First-principles data

compound, symmetry, theory, average volume per atom [A^3/atom]
Al18In17MnP36, Pm, r2SCANh, 22.7
YZr2N3, P-3m1, r2SCAN+rVV10, 12.7
Zr3ScC2ON, Pm, DFT-r2SCAN, 12.4
TaThN3, Pnma, DFT-HSE06, 13.4
Al5ZnHf2, Pbam, DFT-r2SCAN, 16.5
Cd2Cu2Ba2S5, C2/m, DFT-r2SCAN, 23.3
Pd3AgS4, Pm-3n, DFT-r2SCAN, 18.0
ordered HgSe0.25S0.75, Pmn21, r2SCAN+rVV10, 26.4